Q: What does RPBE give for a non-defective Ga-O bond near the Al₂SiO₅-on-GaN(0001) interface (0.1 Å into the amorphous Al2SiO5 from interface 1, the Ga face, (0001), of GaN against Al2SiO5, total charge 0, reaction: Ga-O + H2 → Ga-H + H-O) (remark: one path at one site in one model; not checked against measurements)?
A: The forward barrier is 1.25 eV.

Task: estimate the rev-vdW-DF2 result for B adatom on Ru(0001) precovered with 23.9 B atoms per nm² (slab area 1.59 × 10⁻¹⁴ cm² per cell) (remark: this method missed its lab check on clean surfaces; the search may have missed a lower arrangement of the layer).
Answer: formation energy (against BH3(g) and H2(g)) -1.42 eV

Q: What does r2SCAN on HSE06 geometries give for Hf at a substitutional site in diamond (carbon) (charge +1, spin 1/2, about Cs symmetry, nucleus: C with 4 C at 1.48 to 1.57 Å, 3.28 Å from the atom with the most spin, mean of 2 alike)?
A: The net spin on the atom (in its Voronoi cell) is 0.005 electrons.

Task: estimate the PBEsol ΔSCF on r2SCAN+rVV10 geometries result for a surface Rh atom (bonded to 9 Rh, and to Si of the adsorbate; 0.1 Å above the adsorbate-free surface's top heavy atom) beside the adsorbed product of the step SiCl4 → SiCl3* + Cl* on pristine Rh(111) (adsorbate coverage of 1.01 per nm²) (remark: its lab check passed, but had no case like this; the product may have lower forms).
Answer: core-level Rh 3d5/2 binding energy (from the Fermi level, calibrated to one measured line) 307.11 eV and core-level Rh 3d5/2 binding-energy shift (relative to the substrate's own line) -0.10 eV

Q: What does rev-vdW-DF2//r2SCAN+rVV10 give for the reaction O-H* + Al2Me6 → O-Al2Me5* + CH4 (first ligand exchange) on hydroxylated α-Al₂O₃(0001) surface bearing 15.3 bridging OH per nm² (simulation box cross-sectional area: 1.37 nm2) (remark: not checked against measurements; a bond of the adsorbed molecule has already changed; that state lies past the path's highest saddle)?
A: The adsorption energy before reaction (negative if bound) is -1.21 eV.

Task: estimate the r2SCAN+rVV10 result for the reaction MeOH → OMe* + H* (dissociative adsorption) on tungsten (110) surface with half a monolayer of oxygen adsorbed in three-fold hollows in a (2×1) pattern (slab model with a 1.13 nm² lateral cell).
Answer: Bader charge of the reacting W atom at the transition state 0.41 e and Bader charge of the reacting H atom at the transition state 0.64 e

Q: What does ωB97X-D3(BJ) give for the protonolysis reaction Ta(CH₃)₃Cl₂(g) + HCl(g) → Ta(CH₃)₂Cl₃(g) + CH₄(g)?
A: The activation entropy at 298 K and 1 bar (from separated reactants, singlet path) is -151.0 J/(mol K) and the zero-point contribution to the activation enthalpy (from separated reactants, singlet path) is 4.2 kJ/mol.

Task: estimate the DD-PBE0 on HSE06 geometries result for Co substituting for La in hexagonal lanthanum oxide (P-3m1) (charge +2, spin 3, about Cs symmetry, nucleus: La with 7 O at 2.32 to 2.69 Å, 5.98 Å from the atom with the most spin) (remark: hardly checked against measurements for such a metal; a lower, rearranged state exists; the isotropic part lacks core polarization).
Answer: isotropic ¹³⁹La hyperfine coupling a -0.43 MHz and axial ¹³⁹La hyperfine coupling b (A∥ = a + 2b) 4.77 MHz

Task: estimate the r²SCAN result for wurtzite ZnS with Mg on 50% of the cation sites (stress-free, one quasi-random Zn24Mg24S48 cell) (remark: not checked against measurements).
Answer: electromechanical coupling kt² 2.1 %

Task: estimate the r2SCAN+rVV10 result for the band of the N-H stretch of NH bonded to Hf and N (one mode per cell) at the reacting site after the step O-HfCl3* + Me2NNH2 → O-HfCl2(NHNMe2)* + HCl (earlier: HfCl4 binds at O-H and loses Cl as HCl) on alpha-cristobalite SiO₂ (101) surface carrying 4.9 × 10¹⁴ single silanols/cm² (computational cell 1.6 nm² in area) (remark: the product may have lower forms).
Answer: mean length of the stretching bonds 1.014 Å and Cartesian force constant between the bond's two atoms (along the bond) 41.3 eV/Å²

Q: What does r2SCAN ΔSCF on HSE06 geometries give for a Ge atom (bonded to 3 Si at 2.41 to 2.56 Å; 2.1 Å from the defect's centre; 0.7 Å into the Si0.5Ge0.5 from the interface) at a Si vacancy (charge 0; 2.1 Å into the Si0.5Ge0.5 from the interface) in a stack of fully strained Si₀.₅Ge₀.₅ on Si(001) (remark: atoms' shifts narrowly missed their lab check; one small model of the interface)?
A: The core-level Ge 2p binding-energy shift (relative to the same atom without the defect) is -0.25 eV.

Task: estimate the DD-r2SCAN result for Zn at a substitutional site paired with Zn at a substitutional site in silicon (minimum-energy configuration at every charge state).
Answer: lowest principal value of the elastic dipole (positive if it expands the crystal) (charge -1, Fermi level at the valence band top) -4.4 eV, middle principal value of the elastic dipole (positive if it expands the crystal) (charge -1, Fermi level at the valence band top) 3.9 eV and highest principal value of the elastic dipole (positive if it expands the crystal) (charge -1, Fermi level at the valence band top) 10.6 eV

Task: estimate the binary-encounter-Bethe (BEB) theory on G0W0 levels//ωB97X-D3(BJ) result for gaseous CuCl(NH3) (name: amminechlorocopper) (remark: not checked against measurements).
Answer: peak total electron-impact ionization cross section 10.4 Å² and electron energy at the peak of the ionization cross section 97 eV

Task: estimate the r²SCAN result for an ordered alloy with Ti on 1 of 16 Cu sites in Cu (Fm-3m) (neutral Cu15Ti cell of symmetry Im-3m) (remark: good to about 1 Å³).
Answer: volume change per Ti atom (from the pure host) 5.3 Å³

Q: What does HISS give for a Si dangling bond with three N back-bonds plus an added Cl atom near the interface between Si₃N₄ and the polar faces of Al₀.₂₅Ga₀.₇₅N (5.1 Å into amorphous Si₃N₄ from interface 2 (N face, (000-1), of Al₀.₂₅Ga₀.₇₅N)) (remark: one site in one model; the site was built around H, so may be tight; a lower structure may be missing; not checked against measurements)?
A: The binding energy (positive if bound) relative to a free Cl atom (charge 0 before and after) is 3.75 eV, the binding energy (positive if bound) relative to a free Cl atom (Fermi level at the VBM of Al0.25Ga0.75N) is 1.55 eV, the binding energy (positive if bound) relative to a free Cl atom (Fermi level at mid-gap of Al0.25Ga0.75N) is 3.75 eV and the binding energy (positive if bound) relative to a free Cl atom (Fermi level at the CBM of Al0.25Ga0.75N) is 2.91 eV.

Q: What does LAK on r2SCAN geometries give for an O atom (bonded to 2 Ga and 1 Zn; 3.18 Å from the defect) at interstitial H (charge -1; as a hydroxyl; nearest metals Zn at 2.4 Å, Zn at 2.6 Å, Zn at 2.6 Å, Zn at 2.6 Å and Zn at 2.7 Å) in amorphous Ga-Zn-O with Ga:Zn = 1:2 (remark: such values missed their lab check; a learned potential made the glass; metals trap two of the electrons, and in HSE06 such forms are almost never as stable as charge +1; includes a lasting rearrangement of the glass)?
A: The quadrupole coupling C_Q of ¹⁷O is 5.35 MHz.

Q: What does HSE06 + transition-state theory with r2SCAN prefactors give for oxygen vacancy in amorphous InGaZnO₄ (168-atom cell, configuration 8) (remark: a learned potential made the glass; not checked against measurements; corrected for the glass's own relaxation; a lower path may be missing)?
A: The log10 of the defect's diffusivity in cm²/s (charge +2, at 200 °C) is -16.6, the log10 of the defect's diffusivity in cm²/s (charge +2, at 300 °C) is -14.0 and the log10 of the defect's diffusivity in cm²/s (charge +2, at 400 °C) is -12.2.

Q: What does HSE06 give for vacant O site near the junction of HfO₂ with the (001) surface of Ge (0.4 Å into the amorphous HfO2 from interface 1, the upper (001) face of Ge against HfO2, at a site bonded to 2 Ge + 1 Hf) (remark: one site in one model)?
A: The net spin moment (charge state 0) is 0.00 μB and the shortest distance across the vacancy, Ge-Ge (charge state 0) is 2.56 Å.

Task: estimate the r2SCAN on HSE06 geometries result for Ag substituting for Si in beta-silicon nitride (charge -2, spin 1/2, about Cs symmetry, nucleus: N with 2 Si at 1.66 to 1.67 Å and 1 Ag at 2.04 Å, 2.04 Å from the atom with the most spin).
Answer: quadrupole coupling eQVzz/h of ¹⁴N -2.93 MHz and net spin on the atom (in its Voronoi cell) 0.291 electrons

Task: estimate the harmonic transition-state theory on RPBE//rev-vdW-DF2 result for Zr(C₂H₅)Cl₃* + H* → ZrCl₃* + C₂H₆* on Al-terminated D0₂₃-ZrAl₃(110) (remark: the saddle is only one stage's, and another may be higher; DFT didn't follow the whole path).
Answer: log10 of the forward rate constant in s⁻¹ (200 °C, per site at unit coverages) 7.1, log10 of the forward rate constant in s⁻¹ (300 °C, per site at unit coverages) 8.3, log10 of the forward rate constant in s⁻¹ (400 °C, per site at unit coverages) 9.1 and log10 of the backward rate constant in s⁻¹ (300 °C, per site at unit coverages) 4.4

Task: estimate the r²SCAN result for cleavage through a sheet of interstitial H in the (100) plane of Mo (Im-3m) (5.03 H per nm² or 1 per 2 primitive cells of the plane, neutral cell, cut between atomic planes 1.58 Å apart) (remark: r2SCAN probably overstates the clean faces' magnetism).
Answer: rigid separation energy (rigidly separated, far apart) 6.329 J/m²

Q: What does HSE06 + one-dimensional multiphonon theory give for Cr substituting for B in cubic boron arsenide (F-43m) (total spin moment of 2 μB in the +1 charge state and 3 μB in the 0 charge state) (remark: may be a broken-symmetry spin state; from an extrapolated curve; such values missed their lab check badly, and real capture can be far faster)?
A: The direct multiphonon capture cross-section at 300 K (hole capture at charge 0) is 1.8e-14 cm², the direct multiphonon capture cross-section at 150 K (hole capture at charge 0) is 2e-14 cm², the direct multiphonon capture cross-section at 450 K (hole capture at charge 0) is 1.5e-14 cm², the direct multiphonon capture coefficient at 300 K (hole capture at charge 0) is 3.1e-07 cm³/s and the activation energy of the capture cross-section near 300 K (hole capture at charge 0) is -0.01 eV.

Task: estimate the B3LYP-D4/C-PCM result for the fourth transition state in the aqueous cleavage of the Si-O bond of SiF3-OSn(OH)3 (a cluster model of a silicate of Sn) by OH⁻ (3 further explicit waters, etchant at 1 mol/L, associative path; at this point: H transfer).
Answer: Si-O distance (bond to the leaving group) 1.842 Å and magnitude of the imaginary frequency 503 cm-1

Q: What does r²SCAN give for B on N's site next to N on B's site in h-BN (P63/mmc) (at the measured lattice, charge 0, atom: B with 2 N at 1.41 to 1.45 Å and 1 B at 1.67 Å, 1.6 Å from the defect) (remark: the vacancy's electrons may be shared out unevenly)?
A: The Bader charge of B (ground state) is 1.40 e and the change in the Bader charge of B (from the perfect crystal) is -0.82 e.